First-principles data

With rev-vdW-DF2 on r2SCAN+rVV10 geometries, we obtain for single Ir atom on freestanding pristine monolayer 1T-ZrS2 (remark: the same calculation in r2SCAN+rVV10 missed its lab check; may not be converged) a relative energy of the permeation transition state (reference: isolated atom) of -3.81 eV.

Calculations on the surface reaction OH(ads) → H(ads) + O(ads) on Si-terminated NbSi2(10-12) with rev-vdW-DF2 (remark: this method missed its lab check) yield an intrinsic activation energy of the surface step, from the adsorbed reactant of 0.89 eV.

With r2SCAN+rVV10, we obtain for the band of the S-H stretch of SH2 bonded to Zn (the 2nd highest in wavenumber of 6 such; 3 modes per cell) on H2S-covered zinc-blende ZnS(110) (one molecule per topmost Zn, degree of dissociation into SH and H equal to 1/3) (1.2 nm² supercell) (remark: not checked against measurements) an out-of-plane IR intensity per cell of 16 km/mol.

With PBEsol (partly with r2SCAN force constants) + T-matrix and Boltzmann transport, we obtain for a niobium atom occupying a carbon lattice site (Nb_{C}) in 4H-carborundum (P63mc) (off-center Nb_C at the k site of the 4H polytype, q = +2, 1 unpaired electron, 1×10²⁰ defects cm⁻³, without phonon-carrier scattering, isotropic average) (remark: the same calculation in r2SCAN missed its lab check on dopants that give free carriers; the defect's scattering is probably a little low; leaves out scattering by the defect's spin or reorientation; from a small supercell, whose images affect the defect strongly) a lattice thermal conductivity κ_L at 200 K of 199 W m-1 K-1, a lattice thermal conductivity κ_L at 400 K of 93.7 W m-1 K-1 and a lattice thermal conductivity κ_L at 600 K of 66.7 W m-1 K-1.

With rev-vdW-DF2, we obtain for a parallel bilayer of WS2 sliding from AbA BcB to AbA CaC stacking (under a vertical pressure of 4 GPa, sites lettered from the bottom, anions in capitals) (remark: not checked against measurements; sensitive to the choice of valence shells) an energy barrier to lateral sliding of the layers of 38.14 meV per unit cell, a sliding barrier per area ΔE/A of 4.382 meV/Å^2 and an ideal interlayer shear strength of 1202 MPa.

Calculations on a Hf atom (bonded to 4 N, and to Mo of the surface) of intact adsorbed Hf(NMe2)4 on bare Mo(110) (coverage 0.89 per nm²) with r2SCAN+rVV10 yield a minimum Hf–N bond length of 2.07 Å, a maximum Hf–N bond length of 2.18 Å, a r(Hf_ads–Mo_surf) of 2.95 Å and a perpendicular height above the outermost heavy atom of the adsorbate-free substrate of 2.7 Å.

With r2SCAN meta-GGA, we obtain for Al substituting for Si at the coincidence interface of C54 TiSi2(001) with Ru(0001) (most stable site, one solute atom per 0.79 nm², matched at 1:3 surface cells, rotated by 29.9°, Ru strained by 2% and 1.4%, with a the shortest axis and c the longest) (remark: an idealized interface, with no sites tried inside the Ru) a shortest Al-Ru distance from the solute of 2.53 Å, a shortest Al-Si distance from the solute of 2.58 Å, a shortest Al-Ti distance from the solute of 2.66 Å, a Bader charge of the Al solute of 1.53 e and a volume of the Voronoi polyhedron around the Al solute of 13.9 Å3.

Calculations on gaseous O2 (10 Pa in 100 Pa of N2) with unimolecular rate theory on ωB97M(2)//PBE0-D3(BJ) (remark: the same calculation in ωB97M-V missed its lab check on main-group rates) yield a decadic logarithm of the maximum total rate coefficient for single-step unimolecular decomposition in s⁻¹ at 100 °C of -62.6, a decadic logarithm of the maximum total rate coefficient for single-step unimolecular decomposition in s⁻¹ at 200 °C of -47.9, a decadic logarithm of the maximum total rate coefficient for single-step unimolecular decomposition in s⁻¹ at 300 °C of -38.4 and a decadic logarithm of the maximum total rate coefficient for single-step unimolecular decomposition in s⁻¹ at 400 °C of -31.7.

Calculations on the Σ9 (221)[1-10] symmetric tilt grain boundary in rock-salt TaC with LAK + Landauer transport (remark: the same calculation in r2SCAN missed its lab check on pure metals' clean boundaries) yield a resistance-area product of 1.35 fΩ m², a ⟨R⟩, average electron reflection probability of 60.3 % and an areal Landauer conductance of 0.4468 ×10¹⁵ S/m².

Calculations on near-interface regular oxygen atom, a-Al2O3 on a-InGaZn4O7 (1.9 Å into the amorphous Al2O3 from interface 1, total charge +1, reaction: O-H → H on another O, sought towards the channel's middle) with HSE06 + transition-state theory with a kT/h prefactor (remark: one path at one site in one model; the products have a lower arrangement; not checked against measurements) yield a zero-point-corrected log10 of the reverse reaction rate in s⁻¹ at 125 °C of 5.8 and a zero-point-corrected log10 of the reverse reaction rate in s⁻¹ at 400 °C of 8.9.

With r2SCAN meta-GGA, we obtain for BaPd5 (P6/mmm) (r2SCAN lattice parameters and atomic positions) a specific Sharvin conductance, (0001) plane of 0.765 ×10¹⁵ S/m², a specific Sharvin conductance, (10-10) plane of 0.533 ×10¹⁵ S/m², a specific Sharvin conductance, (11-20) plane of 0.536 ×10¹⁵ S/m² and a specific Sharvin conductance, (10-11) plane of 0.736 ×10¹⁵ S/m².

With HSE06 on r2SCAN+rVV10 geometries, we obtain for wurtzite Al0.67Sc0.33N with Mg on 12.5% of the cation sites and compensating vacancies on 4.17% of the N sites (stress-free, one quasi-random Al26Sc16Mg6N46 cell, uniform polarization reversal through the layered hexagonal structure) (remark: not checked against measurements; probably an upper bound) a ferroelectric switching barrier of 24.0 meV per formula unit.

With r2SCAN meta-GGA, we obtain for a free-standing 0.64 nm diameter [001] nanowire of Ni2Si (dinickel silicide) (Pnma) (21 atoms/cell, cell formula Ni14Si7) a mean change in bond length after relaxation, relative to the as-cut structure of -2.6 % and a largest center-to-center distance between atoms across the nanowire of 5.1 Å.

Calculations on the aqueous equilibrium [Bi(H2O)8]³⁺ ⇌ [Bi(OH)(H2O)5]²⁺ + 2 H2O + H⁺ with r2SCAN-D4/SMD//B3LYP-D4 with 12 explicit outer waters (remark: the same calculation in ωB97M-V/SMD missed its lab check; the method's mean absolute error on like measurements is 2.6 log units) yield a −log K_a at 25 °C of 1.6.

With scalar-relativistic Hartree-Fock, we obtain for an isolated Cu⁰–Pd⁰ atom pair (lowest-energy state found, separate α and β spatial orbitals) (remark: unlike r2SCAN's) a number of unpaired electrons (n_α − n_β) at r = 0.45 Å of 3.

With ωB97M-V//ωB97X-D3(BJ), we obtain for SiF(NH2)⁺ → F⁺ + Si(NH2) in the gas phase (remark: not checked against measurements) a dissociation energy at 0 K of 14.45 eV.